DFT results

| crystal | symmetry | system | method | remark | result |
|---|---|---|---|---|---|
| rhombohedral AuClO₂Sr₂ | R3̄m | - | vdW-DF2 | - | compression modulus 50 GPa |
| cubic AlCaF₆ | Fm3̄m | -0.75% uniaxial strain along [111] | LDA | - | DOS near EF (about ±0.2 eV) 1.272 states/eV per atom; elastic strain energy 0.075 meV per atom; axial stress under uniaxial loading (tensile positive) -0.100 GPa |
| Hf2NbPt | Fm-3m | - | WC | - | volume per atom 18.0 Å³/atom |
| tetragonal Ir₂NbRu | P4/mmm | - | HISS+SOC | - | calculated bandgap 0.00 eV |
| pyrite FeS2 | Pa-3 | at 15 GPa | r2SCAN | - | calculated smallest direct gap 0.851 eV |
| monoclinic NiV₄ | C2/m | -1.5% biaxial strain in the (001) plane | r²SCAN+rVV10 | - | calculated bandgap 0.00 eV |
| orthorhombic FIO₂Tl₂ | Pmm2 | - | r²SCAN+D3(BJ) | - | DOS near EF (about ±0.4 eV) 0.120 states/eV per atom; maximum phonon frequency at Γ (simulation cell) 562.5 cm-1 |
| SrGeS2 | R-3m | - | vdW-DF2 | - | volume per atom 26.1 Å³/atom |
| Sc4Al3N7 | R-3m | - | HSE06 | doubtful: it includes the strain energy of another functional's geometry | formation enthalpy -1.68 eV/atom |
| monoclinic AsHgI₃Zn₂ | Pm | - | HSE06 | - | min. optical phonon freq. at Γ (imag. as negative) 24.22 cm-1 |
| NbW2Mo9 | Immm | - | PBEsol | - | volume per atom 15.5 Å³/atom |
| orthorhombic ordered Hg₀.₂₅Cd₀.₇₅O | Pmmm | -1.5% uniaxial strain along [010] | PET-OMat-S (machine-learned potential) | - | elastic strain energy 0.865 meV per atom; axial stress under uniaxial loading (tensile positive) -1.329 GPa |
| orthorhombic Si₆TaV₂ | C222 | - | HISS | - | volume per atom 12.9 Å³/atom |
| rhombohedral Ag₈F₆Se | R3̄ | - | SevenNet-0 (machine-learned potential) | - | Voigt–Reuss–Hill shear modulus 12.11 GPa; Hill Young's modulus EH 33.75 GPa; elastic tensor component C11 58.70 GPa; elastic tensor component C12 38.10 GPa; elastic tensor component C13 56.97 GPa; elastic tensor component C33 107.1 GPa |
| Ir2NiSi6 | P-3m1 | on the lattice of Co2NiSi6 | rSCAN | - | DOS near EF (about ±0.2 eV) 0.183 states/eV per atom |
| B2 YZn | - | at 0.5 GPa | PBEsol | without LO-TO splitting | top zone-centre optical mode 147 cm-1 |
| rhombohedral MnO₃Zn | R3̄ | - | HSE06 | - | calculated bandgap 3.45 eV |
| TaNbO2Br4I2 | Cm | - | HSEsol | - | calculated smallest direct gap 1.790 eV |
| Zr3Ga | P63/mmc | - | LDA | - | formation enthalpy -0.37 eV/atom |
| tetragonal MoNZr | P4/nmm | - | PBEsol | - | min. optical phonon freq. at Γ (imag. as negative) 135.7 cm-1 |
| Sc2SnGeO7 | Cm | - | PBEsol | - | compression modulus 117 GPa |
| LuScTa2O8 | C2 | - | PBEsol | - | volume per atom 11.3 Å³/atom |
| monoclinic Al₂CuPdTa₂ | C2/m | - | PBEsol+DMFT | - | maximum long-time d-shell magnetic moment in the paramagnetic phase 0.024 μ_B; largest instantaneous d-electron local moment 0.782 μ_B; m*/m_band 1.005 |
| Cu4O3 | I41/amd | - | BEEF-vdW | - | magnetic moment 0.15 μ_B/atom |